Simulation summary

Crystal, System, Method, Remark, "Change in apparent activation energy relative to the clean surface, both measured from the gas phase [eV]"
reaction NH3* → NH2* + H* on Ru(0001) precovered with 1.3 dmpd per nm², "1.59 nm² cell, dmpd: 2,4-dimethylpentadienyl", r2SCAN+rVV10//rev-vdW-DF2, the same calculation in rev-vdW-DF2 missed its lab check on clean surfaces' barriers; the clean surface's cell may differ in width, 0.22
the reaction MoO2I* → MoOI* + O* on Mo(110) precovered with 6.2 O per nm², 1.12 nm² cell, optB88-vdW//rev-vdW-DF2, "the same calculation in rev-vdW-DF2 missed its lab check on clean surfaces' barriers; the layer rearranges into a higher form than its reference, and a lower one may exist; the clean surface's value is doubtful", 1.72
the reaction H2* + Cl* → HCl* + H* on Rh(111) precovered with 7.0 Cl per nm², 1.01 nm² cell, optB88-vdW//rev-vdW-DF2, the same calculation in rev-vdW-DF2 missed its lab check on clean surfaces' barriers; it binds differently on the clean surface; the clean surface's value is doubtful, 0.76